{"compound": "rhombohedral Ca3Cu4", "space_group": "R-3, rhombohedral", "system": "neutral interstitial nitrogen atom (N_i), supercell of 28 atoms", "method": "GGA-PBEsol", "maximum host-atom displacement [Å]": 0.535}
{"compound": "orthorhombic MgSc2In", "space_group": "Cmcm, orthorhombic", "system": "indium-site lead (Pb_In), site fraction 1/12", "method": "GGA-PBEsol", "ΔE_sub [eV]": 0.03}
{"compound": "NiAs-type AlP", "space_group": "P63/mmc", "system": "(10-10) surface, 9.3 Å film", "method": "HSE12", "N(E) within ~0.2 eV of EF [states/eV per atom]": 0.074}
{"compound": "orthorhombic V2Zn3HgGa2", "space_group": "Fmmm, orthorhombic", "method": "GGA-PBEsol", "ΔEf [eV/atom]": -0.04}